First-principles data

| Crystal | Space group | Theory | Result |
|---|---|---|---|
| CaPa2Se6 | C2/m | r2SCAN+rVV10 | electron effective mass mn* (density of states) 12 m₀; effective density of states for electrons at T = 300 K 1e+21 cm^-3; energy difference between the first and second conduction bands 0.00 eV; effective mass of holes 1.3 m₀; hole DOS effective mass 2.4 m₀; 300 K effective density of valence-band states NV 9.3e+19 cm^-3 |
| YP7 | P2_1/c | r2SCAN meta-GGA | EFG Vzz (Y) 4.15 ×10²¹ V/m²; (Vxx − Vyy)/Vzz at the Y site 0.92 |
| Ba8GaGe2 | C2/m | r2SCAN meta-GGA | stiffness coefficient c46 -1.4 GPa |
| Pd2Cu2Sb | R-3m | r2SCAN meta-GGA | nearest-neighbour Cu–Cu distance 2.58 Å; Cu–Sb nearest-neighbor distance 2.63 Å; Pd–Sb nearest-neighbor distance 2.66 Å |
| Sr2AgZrSe5 | Cmc2_1 | r2SCAN+rVV10 | calculated energy band gap 0.00 eV |
| CaAgAl | P-62m | r2SCAN meta-GGA | Ag–Al nearest-neighbor distance 2.74 Å; Ca–Ag nearest-neighbor distance 3.02 Å |
| Ti8C3ON3 | R-3m | r2SCAN meta-GGA | bulk resistivity times mean free path along the axis where the product is largest 12.5 ×10⁻¹⁶ Ω m² |
| Zr3TiSb2P2 | P3m1 | r2SCAN meta-GGA | mean imaginary part of the interband dielectric function from 800 to 2500 nm 34 |
| AcIBrF | R3m | r2SCAN+rVV10 | average volume of actinium atoms by Bader partitioning 23.0 Å³; average volume of iodine atoms by Bader partitioning 48.2 Å³; average volume of bromine atoms by Bader partitioning 39.1 Å³; average volume of fluorine atoms by Bader partitioning 13.1 Å³ |
| Ba2Rh5As4 | Fmmm | r2SCAN meta-GGA | N(EF) 0.51 per eV per atom |
| K3AgS2 | R-3c | r2SCAN+rVV10 | hole effective mass mh* in the (001) plane 19 m₀; hole effective mass along c 3.8 m₀ |
| Cu2C4N2H3SCl | P-1 | r2SCAN+rVV10 | me* 3.60 m₀ |